Simulation summary

Q: What does PBEsol ΔSCF on HSE06+D3(BJ) geometries give for a Hf atom (bonded to 6 O at 1.96 to 2.30 Å; 1.9 Å from the defect's centre; 2.2 Å into the amorphous HfO2 from the interface) at an O vacancy (charge +2; 1.1 Å into the amorphous HfO2 from the interface) in a stack of a-HfO2 on monolayer MoS2 (remark: atoms' shifts narrowly missed their lab check; one small model of the interface; the defect has rebonded away from its first site; the frozen core made Hf's shifts 21% too large in test molecules)?
A: The Hf 4f XPS peak shift toward higher binding energy from the average position inside the amorphous HfO2 before the defect is introduced is 0.66 eV, the Hf 4f core-level shift in the initial-state approximation, relative to the average for atoms inside the amorphous HfO2 in the absence of the defect is 0.70 eV and the final-state relaxation component of the hafnium 4f photoemission shift from the average line inside the amorphous HfO2 before the defect is introduced is -0.04 eV.

Task: estimate the DD-PBE0 on HSE06 geometries result for Os_Si in β-Si3N4 (charge +2, spin 1, about Cs symmetry, nucleus: Si with 4 N at 1.71 to 1.80 Å, 3.26 Å from the atom with the most spin, mean of 2 alike) (remark: the ground state is unsure).
Answer: integrated spin magnetization in the atom's Voronoi volume 0.011 electrons

Task: estimate the HSE result for a near-interface H_i at the In0.5Ga0.5As(110)/Al2O3 interface (0.3 Å into the amorphous Al2O3 from interface 2, the lower (110) face of In0.5Ga0.5As against Al2O3, bonded to 1 As at charge +1, bonded to 1 Al + 1 Ga at charge -1) (remark: one site in one model; one charge is only metastable; includes a wider rearrangement of the stack; this method missed its lab check; includes rebonding).
Answer: ΔQ between the relaxed geometries of charge states +1 and -1 21.1 amu^½ Å

Q: What does r²SCAN with semicore states give for an O atom (bonded to 4 In at 2.21 to 2.38 Å) in In2O3 in the amorphous phase (undefected host, quenched structure no. 6) (remark: such values missed their lab check; a learned potential made the glass)?
A: The ¹⁷O QCC (C_Q) is 2.90 MHz.

Task: estimate the r²SCAN result for Zn-site-doped InGaZnO4 (R3m, Sr/(Sr + Zn) = 6.25 at.%, N_Sr = 7.7×10²⁰ cm⁻³) (crystalline, Ga and Zn in distinct layers, ordered neutral dopants, lattice constants fixed at pristine r2SCAN values, dopant site symmetry m, SOC neglected) (remark: the same calculation in HSE06 missed its lab check).
Answer: computed ΔE_g on doping (host-like band edges) 0.085 eV

Task: estimate the r²SCAN+rVV10 result for PH3 on the bare Si(111) (2×2) adatom–rest-atom surface (0.65 intact molecules per nm²) (remark: the gap nearly closes, so it's sensitive to the cell and method).
Answer: shift in the local vacuum level above the surface upon adsorption -0.55 eV and magnitude of the net Hirshfeld spin moment on the adsorbate 0.00 μ_B

Task: estimate the rev-vdW-DF2 result for an ordered monolayer of the amine C8H19N (R-NH2 → RNH2*, R = octyl) on clean Ti(0001) (4.49 × 10¹⁴ molecules/cm², 1 per cell) (remark: this kind of calculation missed its lab check; r2SCAN+rVV10's magnetism here may be an artefact; such tilts were far too large; without spin, though the layer may be magnetic).
Answer: tilt angle of the tails relative to the surface normal 37 degrees

Task: estimate the PBEsol on rescaled r²SCAN geometries result for hexagonal Re in P63/mmc (remark: not checked against measurements).
Answer: bulk ballistic conductance per unit area along [2-1-10] at 300 K 1.16 ×10¹⁵ S/m²

Task: estimate the PBEsol on HSE06 geometries result for Sn on Hf's site next to Sn on Hf's site in monoclinic HfO2 in P21/c (charge +1, spin 1/2, about C1 symmetry, nucleus: Hf with 7 O at 2.03 to 2.21 Å, 2.18 Å from the atom with the most spin).
Answer: integrated spin magnetization in the atom's Voronoi volume -0.008 electrons

Task: estimate the HSE result for La_Si in orthorhombic Si2CN4 in Aea2 (remark: the carriers may be the host's own; less sure for a partly filled d or f shell; the host's gap may be too narrow; not checked against measurements).
Answer: (0/-1) acceptor level above the valence band 1.13 eV and (0/-1) acceptor level below the conduction band 4.65 eV

Q: What does HSE06 on r²SCAN+rVV10 geometries give for vacancy-compensated Y-doped Pca2₁ HfO2, Y on 12.5% of cation sites and vacancies on 3.12% of O sites (on a (001) polar-phase template at +2% epitaxial strain, in its own energetically favored orientation, one Hf28Y4O62 quasirandom configuration) (remark: not checked against measurements)?
A: The E_HOMO − E_HOMO(polar Pca2_1 film), anion-aligned is -0.02 eV and the ΔE_CBM vs polar Pca21 film (anion alignment) is 0.03 eV.

Task: estimate the r²SCAN ΔSCF on r²SCAN+rVV10 geometries result for a Si atom (bonded to O and 3 C) of intact adsorbed SiMe3(OH) on bare Cu(111) (coverage 1.14 per nm²) (remark: not checked against measurements; the hole is probably overscreened in this small cell).
Answer: core-level Si 2p3/2 binding-energy shift (relative to Si bonded to O and 3 C in gaseous SiMe3(OH), after adding the adsorbate-free surface's work function) -0.28 eV and final-state (screening) part of the Si 2p3/2 shift (relative to Si bonded to O and 3 C in gaseous SiMe3(OH), after adding the adsorbate-free surface's work function) -1.66 eV

Task: estimate the RPBE//rev-vdW-DF2 result for Ir(cyclo[CH2CHCHCHCHCH])(MeCp) adsorbed on Ir(100) (remark: the same calculation in rev-vdW-DF2 missed its lab check; a bond is so stretched that an adsorbate may be little more than its pieces; an adsorbate's ring lies on the surface, and has nearly left its metal).
Answer: ΔE_f (vs. Ir(s), CH4(g), H2(g)) 13.10 eV

Q: What does HSE06 on r²SCAN geometries give for an O atom (bonded to 3 In; 3.22 Å from the defect) at an O vacancy holding one H (charge -1; as H on metal; the missing O was bonded to 2 In, 1 Ga and 1 Zn; nearest metals Zn at 1.9 Å, In at 2.3 Å, In at 2.3 Å, Ga at 2.5 Å and In at 3.4 Å) in amorphous In-Ga-Zn-O (In:Ga:Zn = 1:2:1) (remark: such values missed their lab check; a learned potential made the glass; it may ionize in a larger cell; metals trap two of the electrons, and in HSE06 such forms are almost never as stable as charge +1)?
A: The ¹⁷O QCC (C_Q) is 4.52 MHz.

Q: What does harmonic transition-state theory on rev-vdW-DF2 give for the elementary step AlH3(N(CH3)3)(ads) → AlH3(ads) + N(CH3)3(ads) on Mo(110) bearing an O precoverage of 10.7 nm⁻² (slab cell with a surface area of 1.12 nm²) (remark: this method missed its lab check on clean surfaces' barriers; the layer rearranges into a higher form than its reference, and a lower one may exist; an adsorbed state may be short-lived; it may split as it lands; the layer has a lower arrangement that the search missed; only an estimate, as no saddle converged; may be too fast, as any rise to the separated fragments isn't counted; further bonds break past the saddle)?
A: The log10(k_f/s⁻¹) at 200 °C is 2.4, the log10(k_f/s⁻¹) at 300 °C is 4.5 and the log10(k_f/s⁻¹) at 400 °C is 6.0.

Q: What does HSE give for an O vacancy near the interface of orthorhombic Hf0.5Zr0.5O2(100) on amorphous SiO2 (5.9 Å into the orthorhombic Hf0.5Zr0.5O2 from interface 1, total charge +2, reaction: H in the O vacancy + H on a nearby anion → the vacancy + H2) (remark: one path at one site in one model; not checked against measurements)?
A: The reverse barrier is 0.11 eV.

Task: estimate the ωB97M-V/C-PCM//B3LYP-D4 result for the wet-etch step in which aqueous H2O2 breaks the Al-O bond of the Al2O3 cluster model AlCl2(H2O)-OAl(OH)2(H2O) while keeping its own O-O bond (plus 3 explicit H2O, etchant conc. 1 M, route beginning with attachment of the incoming group to the metal) (remark: this method missed its lab check; the change with temperature is unreliable; the metal has fewer neighbors than in many solids, so may react far more easily than its film; the metal may hold too few waters; ωB97M-V's barriers on metals are below measured ones; forms with a further bridge, which can be much lower, were left out).
Answer: base-10 logarithm of the per-bond Eyring rate in s⁻¹ at 80 °C and an etchant concentration of 1 mol L⁻¹ 4.6

Task: estimate the rev-vdW-DF2 result for an ordered monolayer of the phosphonic acid C8H19O3P (R-PO(OH)2 → RPO3* + H2, R = octyl) on clean Al(111) (4.15 × 10¹⁴ molecules/cm², 2 per cell) (remark: not checked against measurements; a thicker slab binds a little more weakly).
Answer: per-molecule reaction energy ΔE_r (from the uncoated surface and gaseous reactant, ΔE_r < 0 favorable) -3.80 eV and area-normalised energy of reaction between the uncoated substrate and the vapour (negative when exothermic) -15.7 eV/nm²

Q: What does r²SCAN+rVV10 give for the removal of one surface atom as Pd(g) on Cl-adsorbed Pd(100) (θ = 3.3 Cl/nm², initially adsorbate-free surface) (1.21 nm² slab cell) (remark: not checked against measurements; an upper bound; its electronic state is in doubt; r2SCAN+rVV10's magnetism here may be an artefact)?
A: The E_rem, lowest value among the sites found, any ligands sourced from the surface is 4.96 eV.

Task: estimate the RPBE//rev-vdW-DF2 result for the reaction SiH3CH3* → SiH2CH3* + H* on Si-terminated TaSi2(10-12) precovered with 7.9 Br per nm² (1.53 nm² cell) (remark: the layer has a lower arrangement that the search missed; the surface itself rearranges; the layer rearranges into a higher form than its reference, and a lower one may exist; may include a further rebuilding of the surface; only an estimate, as no saddle converged).
Answer: apparent activation energy relative to the gas-phase reactant 2.10 eV and change in transition-state energy from the clean surface, with both energies relative to the gas 2.09 eV

Q: What does r²SCAN+rVV10 give for fluorinated rutile TiO2(110) in a reconstructed form, with terminal F and bridging F, after 5.2 O nm⁻² were each exchanged for 2 F (1.15 nm² slab cell) (remark: a rebuilt layer, which a real surface needn't reach; from a provisional projection; sensitive to the slab's thickness)?
A: The bond-averaged F-Ti ICOHP for added F atoms with Ti coordination number 1 is -6.51 eV and the mean F-Ti bond order (ICOBI) for added F bonded to 1 Ti is 0.99.

Q: What does r²SCAN+rVV10//rev-vdW-DF2 give for the reaction WO2Cl2* + Si* → WO2Cl* + SiCl* on Si-terminated tetragonal WSi2(112) precovered with 12.9 O per nm² (1.24 nm² cell) (remark: the same calculation in rev-vdW-DF2 missed its lab check on clean surfaces' barriers; the barrier may be far too high, as the path may not begin at the reactant's lowest pose; the surface itself rearranges; the layer rearranges into a higher form than its reference, and a lower one may exist; may include a further rebuilding of the surface; only an estimate, as no saddle converged; it binds differently on the clean surface)?
A: The change in transition-state energy from the clean surface, with both energies relative to the gas is 5.05 eV.

Task: estimate the ωB97M-V//ωB97X-D3(BJ) result for the gas-phase protolysis NbH3Cp2 + HI → NbH3CpI + CpH (remark: this method missed its lab check on transition metals' reaction enthalpies).
Answer: ΔH_r(T = 298 K) 92.7 kJ mol⁻¹, Δ_rG(100 °C, 1 bar) 72.2 kJ mol⁻¹, Δ_rG(200 °C, 1 bar) 67.2 kJ mol⁻¹, Δ_rG(300 °C, 1 bar) 62.3 kJ mol⁻¹ and Δ_rG(400 °C, 1 bar) 57.6 kJ mol⁻¹

Q: What does r²SCAN on r²SCAN+rVV10 geometries give for the reaction P-O + HBr → P-Br + H-O of one molecule with one P-O bond in phosphosilicate glass with one P to eight Si (modelled as Si32P4O74) (at one 1.6 Å bond picked for a low transition state, with the attacked P bonded to 4 O, and the leaving O to 2 P at an angle of 133° to the bond) (remark: not checked against measurements; the glass is a bond-switching model)?
A: The energy of the pre-reaction complex relative to the gas-phase molecule and the bare glass is 0.26 eV.

Q: What does LAK on r²SCAN geometries give for an O atom (bonded to 3 In and 1 Ga; 2.43 Å from the defect) at an O vacancy holding one H (charge -1; as H on metal; the missing O was bonded to 2 In and 1 Ga; nearest metals Ga at 1.5 Å, In at 2.0 Å, In at 2.6 Å, In at 3.2 Å and Ga at 3.2 Å) in amorphous oxide of In and Ga in the atomic ratio 2:1 (remark: such values missed their lab check; a learned potential made the glass; it may ionize in a larger cell; metals trap two of the electrons, and in HSE06 such forms are almost never as stable as charge +1)?
A: The ¹⁷O QCC (C_Q) is 2.27 MHz.

Task: estimate the LAK on r²SCAN geometries result for a Ga atom (neighbours O at 1.83, 1.85, 1.96 and 1.99 Å; nearest metal Zn at 2.68 Å; 2.74 Å from the defect) at an O vacancy (charge +2; the missing O was bonded to 3 Ga; nearest metals Ga at 2.7 Å, Ga at 2.7 Å, Ga at 3.3 Å, Zn at 3.3 Å and Ga at 3.3 Å) in amorphous Ga-Zn oxide (Ga:Zn = 2:1) (remark: such values missed their lab check; a learned potential made the glass).
Answer: ⁷¹Ga QCC (C_Q) 21.5 MHz and asymmetry parameter of the nuclear quadrupole interaction 0.81

Task: estimate the binary-encounter-Bethe (BEB) theory on G0W0 levels//ωB97X-D3(BJ) result for gaseous IrCp(OH2) (name: aqua(cyclopentadienyl)iridium) (remark: not checked against measurements; a ground state's spin is unsure).
Answer: total electron-impact ionization cross section at 8 eV 1.23 Å², total electron-impact ionization cross section at 10 eV 3.23 Å², total electron-impact ionization cross section at 12 eV 5.35 Å², total electron-impact ionization cross section at 15 eV 8.55 Å², total electron-impact ionization cross section at 20 eV 13.5 Å² and total electron-impact ionization cross section at 30 eV 20.2 Å²

Task: estimate the DD-PBE0 on HSE06 geometries result for the O_i-S_O complex in alpha-quartz SiO2 (charge +1, spin 1/2, about C1 symmetry, nucleus: Si with 4 O at 1.58 to 1.69 Å, 2.82 Å from the atom with the most spin).
Answer: integrated spin magnetization in the atom's Voronoi volume 0.001 electrons

Q: What does HSE06 on r²SCAN geometries give for an O atom (bonded to 2 In and 1 Ga; 3.36 Å from the defect) at interstitial H (charge +1; as a hydroxyl; nearest metals Zn at 2.4 Å, Ga at 2.5 Å, In at 2.6 Å, In at 2.8 Å and In at 2.9 Å) in amorphous In-Ga-Zn-O (In:Ga:Zn = 4:1:1) (remark: such values missed their lab check; a learned potential made the glass)?
A: The ¹⁷O QCC (C_Q) is 6.03 MHz.

Task: estimate the r²SCAN+rVV10 result for the band of the O-H stretch of OH bonded to Al and Zn (one mode per cell) at the reacting site after the step O-AlCl2* + H2O → O-AlCl(OH)* + HCl (earlier: AlCl3 monomer binds at O-H and loses Cl as HCl) on a-InGaZnO4 (6.9 OH/nm²) (1.2 nm² per periodic cell) (remark: not checked against measurements; one small patch, and a learned potential made the glass; noisy force constants; the product may have lower forms).
Answer: IR intensity per cell from the dynamic dipole normal to the surface 0.8 km/mol

Q: What does optB88-vdW//rev-vdW-DF2 give for the surface reaction COOH_ads → CO2_ads + H_ads on HfN(100), Hf/N termination (remark: the same calculation in rev-vdW-DF2 missed its lab check)?
A: The activation energy (E_a) relative to the adsorbed reactant state is 1.04 eV.

Q: What does DD-RSH-CAM give for W_Ga in cubic Ga3AlP4 in P-43m (ordered phase of the alloy)?
A: The max. stable charge state q is 1 e and the lower limit of the stable charge states is -1 e.